First-principles data

Task: estimate the HSE06 ΔSCF on r²SCAN geometries result for the nearest metal to an H on metal at an O vacancy holding one H (charge -1; with two electrons trapped on metals) in InGaZnO$_4$ in a low-density amorphous state at 5.53 g/cm³ (remark: not checked against measurements; a learned potential made the glass; without the cell's charged background, about 0.2 eV higher per unit of positive charge; some sites may ionize in a larger cell; some sites aren't minima in HSE06; most sites are probably less stable than at charge +1).
Answer: site-averaged In 3d CLS (4 In sites, site BE minus mean In BE in the defect-free film) -0.03 eV, lower end of the range of In 3d binding-energy shifts ΔE$_b$ at 4 In sites (zero at the In mean of the film without defects) -0.20 eV and highest In 3d core-level shift among 4 In sites, relative to the mean In 3d binding energy of the defect-free film 0.10 eV

Task: estimate the r²SCAN+rVV10 result for Ba/Ta co-substituted Pca2₁ Hf$_{0.5}$Zr$_{0.5}$O$_2$ (Ba on 3.12% of cation sites, Ta on 6.25% of cation sites) (stress-free, one quasi-random Zr15Hf14Ta2BaO64 cell, uniform polarization reversal with the polar and spacer layers swapping roles) (remark: this method missed its lab check; real films switch at far lower fields).
Answer: intrinsic E$_c$ from the steepest slope of the path (forward) 12.5 MV/cm and intrinsic switching field from the maximum slope of the energy path, backward 12.2 MV/cm

Task: estimate the hybrid DFT (HSE06) result for a C dangling bond (backed by three Si, a C adatom over a second-layer C) with P in place of the C near the interface of SiO2 on the polar faces of 4H-SiC (0.4 Å into the amorphous SiO2 from interface 1, the Si face, (0001), of 4H-SiC against SiO2) (remark: one site in one model; this method missed its lab check).
Answer: thermodynamic transition level ε(+2/+1) relative to the 4H-SiC valence band maximum 0.59 eV and thermodynamic transition level ε(+1/0) relative to the 4H-SiC valence band maximum 0.95 eV

Q: What does r²SCAN+rVV10//rev-vdW-DF2 give for CHCHCCH(ads) → C$_2$H$_2$(ads) + CHC(ads) on mixed-terminated (Hf/N) HfN(100) (remark: not checked against measurements)?
A: The reaction energy at infinite separation of the adsorbed species is 0.64 eV.

Task: estimate the PBEsol on HSE06 geometries result for an iron substitutional on gallium paired with a scandium substitutional on gallium in wurtzite GaN (P6$_3$mc, hexagonal) (charge +1, spin 2, about C1 symmetry, nucleus: Ga with 4 N at 1.92 to 1.98 Å, 3.23 Å from the atom with the most spin).
Answer: ⁶⁹Ga nuclear quadrupole coupling eQV_zz/h 17.6 MHz and local spin population from Voronoi analysis 0.017 electrons

Task: estimate the one-shot HSE06 on r²SCAN+rVV10 orbitals and geometries result for a freestanding (100)-oriented ZrO$_2$ thin film 6 cation layers thick, cut from the ferroelectric orthorhombic Pca2_1 phase (polar axis c, 1×2 cell, bare, doped with 1 La for Zr and 1 F for O per 51 Å² cell, dopants in the second cation layer) (remark: not checked against measurements).
Answer: E$_{sol}$(La), hexagonal La$_2$O$_3$ and HF consumed, monoclinic ZrO$_2$ and H$_2$O released -0.813 eV per La

Task: estimate the DFT (r2SCAN) result for an O vacancy holding two H (charge +2) in amorphous mixed oxide of indium, gallium and zinc in the atomic proportions 3:1:2 (remark: not checked against measurements; a learned potential made the glass; with the core hole its sign may differ; some sites include a lasting rearrangement of the glass).
Answer: O 1s initial-state core-level shift, 1σ across 7 sites, per-site mean over non-hydroxyl O within 4 Å of the defect, relative to the same atoms without the defect 0.08 eV

Task: estimate the HSE06 on r²SCAN+rVV10 geometries result for zinc blende AlN with In on 12.5% of the cation sites and Y on 12.5% of the cation sites (stress-free, one quasi-random Al36In6Y6N48 cell) (remark: not checked against measurements).
Answer: ΔE$_v$ relative to wurtzite (anion alignment) -0.07 eV and CBO with respect to the wurtzite phase (anion-aligned, positive if higher than in wurtzite) -0.16 eV

Q: What does r²SCAN on HSE06 geometries give for Ni on Si's site in Si2N2O (Cmc21) (charge 0, spin 2, about C1 symmetry, nucleus: N with 2 Si at 1.69 Å and 1 Ni at 1.85 Å, 1.85 Å from the atom with the most spin) (remark: in a test radical the isotropic part was over 25% off the all-electron value)?
A: The isotropic part of the nitrogen-14 hyperfine tensor is 11.7 MHz and the ¹⁴N dipolar HFCC A$_{dip}$ (A∥ = A$_{iso}$ + 2A_dip) is -2.17 MHz.

Q: What does hybrid DFT (HSE06) give for a calcium substitutional on aluminum paired with a gallium substitutional on aluminum in w-AlN (charge +1, spin 1, about C1 symmetry, nucleus: N with 2 Al at 1.90 to 1.93 Å, 1 Ga at 1.95 Å and 1 Ca at 2.22 Å, with the most spin)?
A: The net p-electron spin within the atom's projector augmented-wave sphere is 0.499 electrons.

Q: What does LAK on r²SCAN geometries give for an O atom (bonded to 2 In and 1 Ga; to 3 In and 1 Ga without the defect; 2.87 Å from the defect) at an O vacancy with one H 3.3 Å away (charge -1; as H on metal; the missing O was bonded to 1 In and 2 Ga; the metals nearest to the vacant site are In at 1.5 Å, Ga at 1.7 Å, Ga at 2.7 Å, Ga at 3.5 Å and In at 3.7 Å) in indium gallium oxide (amorphous, 1 In per 1 Ga) (remark: such values missed their lab check; a learned potential made the glass; metals trap two of the electrons, and in HSE06 such forms are almost never as stable as charge +1)?
A: The C_Q(¹⁷O) is 3.92 MHz.

Task: estimate the harmonic transition-state theory on RPBE//rev-vdW-DF2 result for the elementary step SiH$_2$Cl$_2$* → SiH$_2$Cl* + Cl* on the Si termination of Mo$_3$Si(110) at 7.4 nm⁻² Br precoverage (1.35 nm² cell) (remark: the reactant is unbound in this method, so this means little).
Answer: log10 k$_{fwd}$ (s⁻¹) at 200 °C -23.7, log10 k$_{fwd}$ (s⁻¹) at 300 °C -17.6 and log10 k$_{fwd}$ (s⁻¹) at 400 °C -13.4

Q: What does transition-state theory on r²SCAN+rVV10 give for the reaction Sr-O + H2 → Sr-H + H-O of one molecule with one Sr-O bond in a-SrTiO$_3$ (at one 2.55 Å bond picked for a low transition state, with the attacked Sr bonded to 8 O, and the leaving O to 2 Ti and 2 Sr at angles of 99°, 118° and 155° to the bond) (remark: not checked against measurements; a learned potential made the glass; other bonds change too; may be several orders of magnitude too high; the search is unsure in glasses with a metal; reducing the cations instead may be far more favourable; the attacked bond doesn't fully break; no tunnelling or back reaction)?
A: The intrinsic rate constant at 25 °C with the molecule in place at the bond (log10 of the value in s⁻¹) is 11.7 and the log10 of the reaction rate per bond in s⁻¹ at 25 °C, in equilibrium with the gas at 1 bar is -1.7.

Task: estimate the rev-vdW-DF2 result for atomic H adsorbed on Si-terminated C54-TiSi2(111) precovered with 13.2 H per nm² (1.82 nm² cell) (remark: the surface itself rearranges; the layer rearranges into a lower form than its reference; the layer has a lower arrangement that the search missed; the search may have missed a lower arrangement of the layer; may include a further rebuilding of the surface).
Answer: d$_{min}$(H–Si), adsorbate H to surface Si 1.51 Å

Task: estimate the ωB97M-V//ωB97X-D3(BJ) result for the gas-phase dissociation PMe2(NiPr2)⁺ → PMe(NiPr2)⁺ + CH3 (remark: not checked against measurements).
Answer: energy of dissociation at 0 K 1.84 eV

Q: What does DFT (r2SCAN) give for nickel interstitial migration in RhSi (Pnma, orthorhombic) (axes b < a < c) (remark: not checked against measurements)?
A: The diffusion barrier along [010] is 1.67 eV, the migration barrier in all three dimensions is 2.48 eV and the transition-state solution energy of Ni, highest saddle, vs. elemental bulk Ni is 2.98 eV.

Task: estimate the r²SCAN+rVV10 on rescaled r²SCAN geometries result for one H atom captured by the N monovacancy in TaTiN$_2$ (I4$_1$/amd, tetragonal) (H next to 3 Ti and 3 Ta) (remark: not checked against measurements; the real crystal is probably full of vacancies, unlike this ideal one).
Answer: vacancy trapping energy of interstitial hydrogen neglecting zero-point energy (positive when trapping is favorable) 2.36 eV and vacancy trap binding energy for the hydrogen interstitial (attraction positive, r2SCAN ZPVE included) 2.46 eV

Task: estimate the hybrid DFT (HSE06) result for a zinc substitutional on aluminum paired with a vacant aluminum site in α-Al$_2$O$_3$ (R$\bar{3}$c, rhombohedral) (charge -2, spin 1, about C1 symmetry, nucleus: Zn with 6 O at 1.93 to 2.20 Å, part of the defect, 3.75 Å from the atom with the most spin) (remark: the isotropic part lacks core polarization).
Answer: isotropic part of the zinc-67 hyperfine coupling -11.9 MHz and axial hyperfine parameter b(⁶⁷Zn) (where A∥ = a + 2b) 1.95 MHz

Task: estimate the hybrid DFT (HSE06) result for a silicon substitutional on zirconium paired with an yttrium substitutional on zirconium in monoclinic ZrO$_2$ (in its lowest form at each charge) (remark: not checked against measurements).
Answer: V$_{rel}$ (q = -1, E$_F$ = VBM) 9.5 Å³, relaxation volume in charge state -1 with the Fermi level at the conduction band minimum 10.1 Å³, sensitivity of the defect formation energy to biaxial tensile strain in the (001) plane, charge state -1, electron chemical potential at the VBM -15 meV/% and dE_f/dε (uniaxial stress ∥ [100], tensile ε > 0, q = -1, E$_F$ = E$_{VBM}$) -50 meV/%

Task: estimate the RPBE//rev-vdW-DF2 result for the reaction RhCl3* → RhCl2* + Cl* on Rh(111) precovered with 23.8 B per nm² (1.01 nm² cell) (remark: the surface itself rearranges; the layer rearranges into a lower form than its reference; an adsorbed state may be short-lived; it may split as it lands; the layer has a lower arrangement that the search missed; the saddle has no imaginary mode on a rigid slab; counts from the reactant's rearranged layer; the saddle is mainly another motion than the bond's breaking).
Answer: transition-state energy relative to the adsorbed reactant 0.01 eV

Task: estimate the BEEF-vdW on rev-vdW-DF2 geometries result for an ordered monolayer of the phosphonic acid C12H11O3P (R-PO(OH)2 → RPO3H* + H*, R = biphenyl-4-yl, H* on a surface anion) on clean rutile SnO$_2$ (110) surface (remark: not checked against measurements; sensitive to the slab's thickness; a small difference, which magnifies errors; at one density or more, a proton has passed between the heads, so the equation gives their average form; at one density or more, protons moved, so the layer isn't quite the equation's product).
Answer: reaction energy per additional molecule as coverage goes from 2.33 to 3.11 nm⁻² (negative if favourable) -2.1 eV

Q: What does LAK on r²SCAN geometries give for an O atom (bonded to 4 In; 2.82 Å from the defect) at an O vacancy holding one H (charge -1; as H on metal; the missing O was bonded to 3 In; nearest metals In at 1.7 Å, In at 1.9 Å, In at 2.2 Å, In at 3.3 Å and In at 3.7 Å) in amorphous In-Zn oxide (In:Zn = 2:1) (remark: such values missed their lab check; a learned potential made the glass; it may ionize in a larger cell; metals trap two of the electrons, and in HSE06 such forms are almost never as stable as charge +1)?
A: The C_Q(¹⁷O) is 2.64 MHz.

Q: What does PBEsol on r²SCAN geometries give for an Na atom occupying an Ti site in amorphous Ti$_{38}$B$_{25}$N$_{37}$ (mean over sites) (remark: not checked against measurements; a learned potential made the glass; some hops don't start from their lowest state; only 1 site gave a value; sites were chosen for an easy hop of the host's atom)?
A: The binding energy of the solute–V_Ti pair at neighbouring sites (positive = bound) is -0.02 eV, the activation barrier for a jump into an adjacent vacant Ti site is 0.06 eV and the vacancy-assisted diffusion activation energy measured from the Ti self-diffusion value (difference of migration barriers, less the binding to the vacancy) is -1.48 eV.

Q: What does hybrid DFT (HSE06) give for an yttrium substitutional on hafnium paired with an interstitial copper atom in monoclinic HfO$_2$ (charge -1, spin 1/2, about C1 symmetry, nucleus: O with 4 Hf at 2.10 to 2.32 Å, 2.88 Å from the atom with the most spin) (remark: this charge is never the stable one)?
A: The ¹⁷O HFC principal value A$_{ii}$ (lowest in magnitude) is -8.19 MHz, the intermediate-magnitude principal value of the ¹⁷O hyperfine tensor is -8.32 MHz, the ¹⁷O A-tensor eigenvalue of largest magnitude is -31.1 MHz and the core contribution to the ¹⁷O Fermi contact term is 5.63 MHz.